Simulation summary

At the rev-vdW-DF2 level, N diffusion into the Mo(100) surface (the most weakly bound atom of an adsorbed layer of 5.0 N atoms/nm² (4 per cell), with the others left on the surface, from its most stable site on the surface to that up to 2.15 Å deep) (remark: not checked against measurements) shows an overall barrier (without zero-point energy) of 2.45 eV, a zero-point correction to the barrier of 0 eV and a rate prefactor (300 °C) of 4.3e+12 s⁻¹.
According to HSE06 hybrid DFT, the V_C–N_C center in C [Fd-3m] (charge 0, spin 1/2, about Cs symmetry, nucleus: C with 4 C at 1.53 to 1.55 Å, 4.41 Å from the atom with the most spin) (remark: may be spin-contaminated) has a principal ¹³C hyperfine value (smallest in size) of -22.4 MHz, a principal ¹³C hyperfine value (middle in size) of -22.7 MHz, a principal ¹³C hyperfine value (largest in size) of -34.8 MHz and a core-polarization part of the isotropic ¹³C hyperfine coupling of 4.16 MHz.